First-principles data

Formula  System  Method  Remark  Reaction energy (each species adsorbed separately) [eV]
reaction Ru(tmm)* → Ru(CH2C(CH)CH2)* + H* on Ru(10-15)  tmm: trimethylenemethane  RPBE//rev-vdW-DF2  this method puts whole depositions too far uphill  0.10